DFT results

Crystal & Symmetry & Functional & Result \\
\hline
monoclinic InBeKF$_4$ & P2$_1$/m, no. 11 & r2SCAN+rVV10 & 2p orbital population per F atom (occupied states) 5.6; barycentre of the filled part of the F 2p band referenced to the valence band edge E$_v$ -5.85 eV \\
orthorhombic VTi$_2$SbN & Cmcm, no. 63 & DFT-r2SCAN & 3d orbital population per Ti atom (occupied states) 2.9; E$_F$-referenced center of mass of the occupied Ti 3d partial DOS -2.28 eV; 3d orbital population per V atom (occupied states) 3.8; E$_F$-referenced center of mass of the occupied V 3d partial DOS -1.91 eV; 5s orbital population per Sb atom (occupied states) 1.6; E$_F$-referenced center of mass of the occupied Sb 5s partial DOS -10.71 eV \\
orthorhombic In$_4$Au$_3$Ca$_2$Si$_2$ & Cmmm, no. 65 & DFT-r2SCAN & 5d orbital population per Au atom (occupied states) 9.6; E$_F$-referenced center of mass of the occupied Au 5d partial DOS -5.32 eV; 5s orbital population per In atom (occupied states) 1.2; E$_F$-referenced center of mass of the occupied In 5s partial DOS -5.75 eV; 5p orbital population per In atom (occupied states) 2.2; E$_F$-referenced center of mass of the occupied In 5p partial DOS -3.47 eV \\
cubic BiDyBa$_2$O$_6$ & Fm$\bar{3}$m, no. 225 & DFT-r2SCAN & 5p orbital population per Ba atom (occupied states) 5.9; barycentre of the filled part of the Ba 5p band referenced to the valence band edge E$_v$ -10.80 eV; 5d orbital population per Dy atom (occupied states) 1.4; barycentre of the filled part of the Dy 5d band referenced to the valence band edge E$_v$ -2.22 eV; 6s orbital population per Bi atom (occupied states) 0.9; barycentre of the filled part of the Bi 6s band referenced to the valence band edge E$_v$ -8.16 eV \\
orthorhombic Zn$_5$Y$_2$Si & Cmcm, no. 63 & DFT-r2SCAN & 4d orbital population per Y atom (occupied states) 2.6; E$_F$-referenced center of mass of the occupied Y 4d partial DOS -2.23 eV; 3d orbital population per Zn atom (occupied states) 9.9; E$_F$-referenced center of mass of the occupied Zn 3d partial DOS -7.48 eV; 3p orbital population per Si atom (occupied states) 3.7; E$_F$-referenced center of mass of the occupied Si 3p partial DOS -2.62 eV \\
monoclinic Sn$_5$InSe$_6$ & C2/m, no. 12 & r2SCAN+rVV10 & 4p orbital population per Se atom (occupied states) 4.5; E$_F$-referenced center of mass of the occupied Se 4p partial DOS -3.51 eV \\
triclinic Zn$_4$Au$_5$Ag$_2$ & P$\bar{1}$, no. 2 & DFT-r2SCAN & 4d orbital population per Ag atom (occupied states) 9.9; E$_F$-referenced center of mass of the occupied Ag 4d partial DOS -5.05 eV; 5d orbital population per Au atom (occupied states) 9.8; E$_F$-referenced center of mass of the occupied Au 5d partial DOS -4.63 eV; 3d orbital population per Zn atom (occupied states) 10; E$_F$-referenced center of mass of the occupied Zn 3d partial DOS -7.71 eV \\
triclinic C$_{39}$H$_{31}$NO$_4$S & P1, no. 1 & r2SCAN+rVV10 & 2p orbital population per N atom (occupied states) 3.4; barycentre of the filled part of the N 2p band referenced to the valence band edge E$_v$ -4.47 eV; 3p orbital population per S atom (occupied states) 1.5; barycentre of the filled part of the S 3p band referenced to the valence band edge E$_v$ -7.46 eV \\